First-principles data

Crystal	Case	Functional	Remark	Mo 3d5/2 core-level binding energy relative to E_F (calibrated against one experimental peak) [eV]	Mo 3d5/2 relative binding energy (substrate line set to zero) [eV]
clean Mo(110)	surface Mo atom (bonded to 10 Mo, and to O of the adsorbate; 0.1 Å above the adsorbate-free surface's top heavy atom; one of 2 alike) beside the adsorbed product of the step OMe* → H2C=O* + H* (earlier: OMe is adsorbed alone), coverage = 0.89/nm2	RPBE ΔSCF on r2SCAN+rVV10 geometries	the product may have lower forms	227.82	-0.07